Simulation summary

Q: What does r2SCAN+SOC give for Ga2Al2P3Sb (space group No. 156) (remark: doubtful: it includes the strain energy of another functional's geometry)?
A: The energy of formation is -0.5 eV per atom.

Task: estimate the r2SCAN+D3(BJ) result for BaSrCdB2O6 (space group No. 8).
Answer: static permittivity 12

Q: What does SCAN0 give for InAl2NAs2 (space group P3m1)?
A: The theoretical smallest direct gap is 0.979 eV.

Task: estimate the PBEsol result for MgHgS2 (space group I-42d).
Answer: elastic constant C13 52.73 GPa, elastic constant C33 73.73 GPa, elastic constant C44 24.91 GPa, Poisson's ratio (Hill average) 0.370, longitudinal speed of sound in a polycrystal 4.008 km/s and transverse speed of sound in a polycrystal 1.823 km/s